Computed values

Calculations on the B-Cd pair (BGa–CdGa) in alpha-gallium mononitride (charge 0, spin 1/2, about C1 symmetry, nucleus: Ga with 4 N at 1.91 to 2.04 Å, 2.04 Å from the atom with the most spin) with r²SCAN on HSE06 geometries yield a C<sub>Q</sub>(⁶⁹Ga) of 21.2 MHz and a spin-up minus spin-down electron count in the atom's Voronoi cell of -0.006 electrons.